DFT results

- β-Si3N4(0001) with 6.0 NH2 and 6.0 NH per nm², C atom (in C4H12NSi; bonded to 3 H and N; one of 2 alike) of the adsorbed product of the step N-H* + SiMe2(NMe2)2 → N-SiMe2(NMe2)* + HNMe2, coverage 0.67 per nm²: HSE06 ΔSCF on r²SCAN+rVV10 geometries (remark: not checked against measurements; the product may have lower forms) core-level C 1s binding-energy shift (relative to C bonded to 3 H and N in gaseous SiMe2(NMe2)2) -1.00 eV
- amorphous SiO2 with 4.1 OH per nm², C atom (in a molecule with no bond to the surface; bonded to 2 H and 2 C; 0.4 Å below the adsorbate-free surface's top heavy atom) of intact adsorbed BuSH, coverage 0.69 per nm²: r²SCAN ΔSCF on r²SCAN+rVV10 geometries (remark: not checked against measurements; one small patch, and a learned potential made the glass; the surface is metastable, as it has a lower form) core-level C 1s binding-energy shift (relative to C bonded to 2 H and 2 C in gaseous BuSH, 1.52 and 1.53 Å from its heavy neighbours) -0.29 eV, initial-state part of the C 1s shift (relative to C bonded to 2 H and 2 C in gaseous BuSH, 1.52 and 1.53 Å from its heavy neighbours) 0.47 eV, final-state (screening) part of the C 1s shift (relative to C bonded to 2 H and 2 C in gaseous BuSH, 1.52 and 1.53 Å from its heavy neighbours) -0.76 eV
- Ru(0001)-(2×2) with 0.25 ML of O in hcp sites, C atom (in C4H10Ga; bonded to 2 H, C and Ga; one of 2 alike) of reacted GaEt3 (split into C4H10Ga (on Ru) and C2H5 (on Ru)), adsorption density 0.99 nm⁻²: r²SCAN ΔSCF on r²SCAN+rVV10 geometries (remark: not checked against measurements; other products may be lower) core-level C 1s binding-energy shift (relative to C bonded to 2 H, C and Ga in gaseous GaEt3, after adding the adsorbate-free surface's work function) -1.02 eV, initial-state part of the C 1s shift (relative to C bonded to 2 H, C and Ga in gaseous GaEt3, after adding the adsorbate-free surface's work function) 1.21 eV, final-state (screening) part of the C 1s shift (relative to C bonded to 2 H, C and Ga in gaseous GaEt3, after adding the adsorbate-free surface's work function) -2.23 eV
- am-HfO<sub>2</sub> with a surface OH concentration of 6.7 per nm², C atom (bonded to 3 H and C; the higher in binding energy of 2 such) of intact adsorbed iPrOH, adsorption density 0.84 nm⁻²: r²SCAN ΔSCF on r²SCAN+rVV10 geometries (remark: not checked against measurements; one small patch, and a learned potential made the glass) core-level C 1s binding-energy shift (relative to C bonded to 3 H and C in gaseous iPrOH) -0.85 eV, initial-state part of the C 1s shift (relative to C bonded to 3 H and C in gaseous iPrOH) 0.41 eV, final-state (screening) part of the C 1s shift (relative to C bonded to 3 H and C in gaseous iPrOH) -1.26 eV
- bare Mo(110), C atom (bonded to 3 H and C) of intact adsorbed butanal, coverage 0.89 per nm²: RPBE ΔSCF on r²SCAN+rVV10 geometries (remark: not checked against measurements; the hole is probably overscreened in this small cell) core-level C 1s binding-energy shift (relative to C bonded to 3 H and C in gaseous butanal, after adding the adsorbate-free surface's work function) -1.15 eV
- H-terminated Si(100)-(2×1) (one H per dimer atom), C atom (in C4H10AlO; bonded to 3 H and Al) of the adsorbed product of the step Si-H* + AlMe2(OiPr) → Si-AlMe(OiPr)* + CH4, adsorption density 0.85 nm⁻²: HSE06 ΔSCF on r²SCAN+rVV10 geometries (remark: not checked against measurements; the product may have lower forms) core-level C 1s binding-energy shift (relative to C bonded to 3 H and Al in gaseous AlMe2(OiPr)) -1.18 eV
- hydroxylated α-Al2O3(0001), with 15.3 bridging OH per nm², C atom (in C7H9Ru; bonded to H, 2 C and Ru; one of 4 alike) of the adsorbed product of the step O-H* + Ru(EtCp)2 → O-Ru(EtCp)* + EtCpH, coverage 0.73 per nm²: r²SCAN ΔSCF on r²SCAN+rVV10 geometries (remark: not checked against measurements; the product may have lower forms) core-level C 1s binding-energy shift (relative to C bonded to H, 2 C and Ru in gaseous Ru(EtCp)2, 1.43, 1.43 and 2.18 Å from its heavy neighbours) -1.32 eV, initial-state part of the C 1s shift (relative to C bonded to H, 2 C and Ru in gaseous Ru(EtCp)2, 1.43, 1.43 and 2.18 Å from its heavy neighbours) -0.69 eV, final-state (screening) part of the C 1s shift (relative to C bonded to H, 2 C and Ru in gaseous Ru(EtCp)2, 1.43, 1.43 and 2.18 Å from its heavy neighbours) -0.63 eV
- 4H-SiC (space group No. 186), (O<sub>i</sub>–C<sub>i</sub>) defect complex, 4H polytype, charge +2, on the C site with 4 Si at 1.88 to 1.90 Å, atom: C with 2 C at 1.39 to 1.43 Å and 1 Si at 1.75 Å, part of the defect: PBEsol ΔSCF on r²SCAN geometries (remark: such values missed their lab check; less sure, as charge may have moved towards the hole) core-level C 1s binding-energy shift (relative to the mean over C's sites in the perfect crystal) 2.00 eV